Computed values

* intermetallic Sr2Sn2Bi, film with its surfaces parallel to the (110) planes, thickness ≈ 9 Å, indices referred to the ordered cell: TM work function 3.1 eV
* CoCuSn2 (space group P-6m2), (11-20) surface, 4.0 Å film: r2SCAN meta-GGA calculated band gap 0.0 eV
* indium mercury telluride In2HgTe2 (space group P-1), Cd substitutional on In (Cd_In) (next to 2 Hg and 4 Te), 1 out of 12: HSE06 hybrid DFT substitution energy -0.1 eV
* gallium aluminum nitride Ga2AlN3 (space group Cc), P substitutional on N (P_N) (site 2 of 3), 1 out of 24: DFT-LDA (remark: doubtful: it includes the strain energy of another functional's geometry) substitution energy 3.3 eV
* (10-11)-oriented intermetallic HfFe6Sn6 surface (space group P6/mmm), 8.1-Å-thick slab: mBEEF (remark: not the ground state; doubtful: it includes the strain energy of another functional's geometry) surface energy 1.0 J/m²
* intermetallic Mg8Ag6AlGa (space group I4/mmm): r2SCAN meta-GGA volume 18 Å³ per atom
* (101)-oriented intermetallic CuAl5 surface (space group P4/mmm), 13.6-Å-thick slab: r2SCAN meta-GGA (remark: doubtful) density of states within about 0.2 eV of the Fermi level 0.315 states/eV per atom
* Cs2BaThS4 (space group P2/m): LAK energy of formation -2.1 eV per atom